With r²SCAN, we obtain for F6GeHg3S2 in C2/m a formation energy of -1.71 eV per atom. With r2SCAN+U, we obtain for AgF5Fe in C2/c a formation energy of -2.01 eV per atom. With r²SCAN, we obtain for Cs2F12LaMg3 in R-3m a formation energy of -3.53 eV per atom. Calculations on MoRuV2 in P4/mmm with r²SCAN yield a formation energy of -0.31 eV per atom. Calculations on Ga3Y in P63/mmc with r²SCAN yield a formation energy of -0.58 eV per atom. Calculations on Ga12Sc3Ti in P4/mmm with r²SCAN yield a formation energy of -0.47 eV per atom. Calculations on CaMg5Pt2 in Immm with r²SCAN yield a formation energy of -0.60 eV per atom. Calculations on Al6Ga12W in R-3 with r²SCAN yield a formation energy of 0.07 eV per atom. With r2SCAN+rVV10, we obtain for K3Tb2BiTe6 in C2/m a formation energy of -1.35 eV per atom. Calculations on MoRh2V in P4/mmm with r²SCAN yield a formation energy of -0.28 eV per atom. With r2SCAN+rVV10, we obtain for C10H21NO3 in P21 a formation energy of -0.27 eV per atom. With r²SCAN, we obtain for Nb3S6Sr in P63/mcm a formation energy of -1.60 eV per atom. With r²SCAN, we obtain for Mg2Pd9V in P4/mmm a formation energy of -0.42 eV per atom. Calculations on RuSrZn3 in C2/m with r²SCAN yield a formation energy of -0.16 eV per atom. With r²SCAN, we obtain for CaGe2NiRu in I-4m2 a formation energy of -0.57 eV per atom. With r²SCAN, we obtain for BaRh in Pnma a formation energy of -0.22 eV per atom. Calculations on C10H10N4O2S2 in P-1 with r2SCAN+rVV10 yield a formation energy of -0.09 eV per atom. Calculations on F8K2NaSn in P2/m with r²SCAN yield a formation energy of -2.68 eV per atom. Calculations on Y4Ru2Au in R-3m with r²SCAN yield a formation energy of -0.46 eV per atom. With r2SCAN+rVV10, we obtain for Sr4Sb2S in Cmce a formation energy of -1.53 eV per atom. With r²SCAN, we obtain for Na2O3Ru in C2/m a formation energy of -1.53 eV per atom. With r2SCAN+rVV10, we obtain for Cs2Ag2ZrSe4 in C222 a formation energy of -1.17 eV per atom. With r2SCAN+rVV10, we obtain for Cl6LiNa2Sb in R3 a formation energy of -1.69 eV per atom. Calculations on Br2CdCl6Ga2 in P-3 with r2SCAN+rVV10 yield a formation energy of -1.26 eV per atom. Calculations on Cs3NaSn2Zn2 in Pm with r²SCAN yield a formation energy of -0.21 eV per atom. Calculations on Al6Pt5Sr3 in Pmmn with r²SCAN yield a formation energy of -0.96 eV per atom. Calculations on C3SY6 in P21/m with r²SCAN yield a formation energy of -0.78 eV per atom. Calculations on Na2P3 in Fmmm with r²SCAN yield a formation energy of -0.43 eV per atom. With r²SCAN, we obtain for MgSi23 in Pm-3n a formation energy of 0.12 eV per atom. Calculations on Br4Gd4Re in P4/ncc with r2SCAN+rVV10 yield a formation energy of -1.35 eV per atom. With r²SCAN, we obtain for KSr2NbO5 in Immm a formation energy of -2.91 eV per atom. With r²SCAN, we obtain for Ni5Ga2Al in Cmmm a formation energy of -0.42 eV per atom.